* Ti4SiC2S (space group #187): r²SCAN E_form -1.13 eV/atom